Simulation summary

compound, symmetry, system, method, remark, result, experiment
triclinic Ag3CuHg2S8Si2, No. 1, -, AM05, -, orientationally averaged effective hole mass (harmonic average) 0.744 m0, -
rhombohedral ordered AuAl0.5Ga0.5O2, No. 166, in the Ag2AlGaO4 lattice, HSE12s, -, bulk modulus B 196 GPa, -
PtMoO4, P2/c, -, r²SCAN, -, density of electronic states g(E) within roughly 0.4 eV on either side of the Fermi level 0.388 states/eV per atom, -
BaSrInVO6, F-43m, on the lattice of BaSrCoVO6, HSE06, -, calculated energy band gap 3.48 eV, -
rhombohedral PdPt6, No. 166, -, EAM (force field), -, frequency of the lowest Γ-point optical mode (negative values denote imaginary frequencies) 51.15 cm⁻¹, -
W2Ir3Co3, P-6m2, +0.75% biaxial strain in the (11-20) plane, PET-OMat-S (machine-learned potential), -, mean atomic volume 13.5 Å^3/atom, -
monoclinic Al8Ta2W, No. 12, -, PBEsol, -, mean atomic volume 15.5 Å^3/atom, -
K6Fe2O5, Cm, -, PBEsol+U, -, maximum local spin moment 3.582 Bohr magnetons, -
monoclinic F2GeH2, No. 12, -, HSE06, -, conduction-band effective mass 0.91 m0, -
tetragonal AlMg6Zn, No. 123, -, PET-OMAD-S (machine-learned potential), -, mean atomic volume 20.1 Å^3/atom, -
fcc Ar, Fm-3m, -, HSE06+D3, -, conduction-band effective mass 0.60 m0, "electron mass 0.5 m_e (solid, from Wannier series of Xe impurity, impurity exciton spectra)"
Ge7Si, P-4m2, -, r²SCAN, without LO-TO splitting, top zone-centre optical mode 400 cm⁻¹, -